LiBeSb in P63mc was studied in r²SCAN, where its maximum polar LO phonon wavenumber equals 461 cm⁻¹. tetragonal Ba₂MoO₅ in No. 107 was studied in r²SCAN, where its maximum polar LO phonon wavenumber equals 914 cm⁻¹. Within r²SCAN, Li8TaNb7O24 in R3 is found to have a maximum polar LO phonon wavenumber of 893 cm⁻¹. Within r²SCAN and HSE06, α-Cu3V2O8 in P-1 is found to have a maximum polar LO phonon wavenumber of 986 cm⁻¹. Within r²SCAN, Sr3Al4O9 in P-1 is found to have a maximum polar LO phonon wavenumber of 909 cm⁻¹. tetragonal LaMnSbO in No. 129 was studied in r²SCAN and HSE06, where its maximum polar LO phonon wavenumber equals 501 cm⁻¹. orthorhombic Ba₄InSbO₈ in No. 65 was studied in r²SCAN, where its maximum polar LO phonon wavenumber equals 678 cm⁻¹. tetragonal PaCl₄ in No. 141 was studied in r²SCAN+rVV10 and HSE06, where its maximum polar LO phonon wavenumber equals 308 cm⁻¹.